Crystal & Space group & Case & Method & Tensile surface stress τ averaged over in-plane directions [N/m] \\
\hline
tetragonal Fe$_{3}$AlSi$_{2}$ (1 0 0) surface & P4/mmm, tetragonal & a half-occupied layer of Fe termination above AlSi$_{2}$ & r2SCAN & 1.1 \\